HSE06 predicts that Na2MgSc2S5 (R3m) has a theoretical electronic band gap of 2.28 eV.

r2SCAN+U gives Bi5Mn3Fe3O18 (P1) a net magnetization of 0.00 Bohr magnetons per atom.